{"compound": "ordered CsI0.5Br1.5", "space_group": "Cm", "method": "WC", "remark": "doubtful: it includes the strain energy of another functional's geometry", "formation energy referenced to the C2/m phases of CsBr2 and CsI2 [meV per atom]": -24.32}